Simulation summary

Task: estimate the r²SCAN ΔSCF on r²SCAN+rVV10 geometries result for a Si atom (bonded to 2 H, and to O of the surface) of intact adsorbed SiH2 on amorphous Al2O3 with 7.2 OH per nm² (coverage 0.90 per nm²) (remark: its lab check passed, but had no case like this; one small patch, and a learned potential made the glass; the surface is metastable, as it has a lower form; at best metastable, as a reacted form is lower; a bond of the surface opens).
Answer: binding energy Eb of the silicon 2p3/2 level with respect to the vacuum level of the surface without adsorbates (calibrated to one measured line) 105.11 eV

Task: estimate the r²SCAN with HSE06 band edges result for Co replacing Zn in indium gallium zinc oxide (space group R3m) (remark: less sure for a partly filled d or f shell; the host's gap may be too narrow; this method missed its lab check).
Answer: (+2/+1) CTL above the VBM 0.83 eV, (+2/+1) CTL below the CBM 2.20 eV, (+1/0) CTL above the VBM 1.97 eV and (+1/0) CTL below the CBM 1.05 eV

Q: What does PBEsol + a Boltzmann size-effect model give for beta-PbLi (space group Pm-3m) (monocrystalline with (111) top facet, current flow in the plane of that facet and normal to [10-1], zero surface specularity) (remark: not checked against measurements; its bulk resistivity comes from a calculation that missed its lab check; the phonons aren't converged; the lattice has imaginary phonons at 295 K in one or more functionals)?
A: The electrical resistivity as a 5 nm thin film at 295 K is 25.7 μΩ cm, the electrical resistivity as a 10 nm thin film at 295 K is 18.6 μΩ cm and the electrical resistivity as a 20 nm thin film at 295 K is 15.3 μΩ cm.

Q: What does r²SCAN+rVV10 give for P42/nmc ZrO2 containing 6.25 cation% Al, 3.12 cation% Ge and compensating vacancies on 1.56% of O sites (fully relaxed, single Zr29Al2GeO63 SQS) (remark: not checked against measurements; the tetragonal cell is distorted, and is tetragonal only on average)?
A: The calculated band gap (counting any defect levels) is 4.35 eV.